Q: What does LDA give for SrWF6 (space group R-3m) (remark: doubtful: the cell is unstable against strain in DFT)?
A: The bulk modulus B_0 is 99 GPa.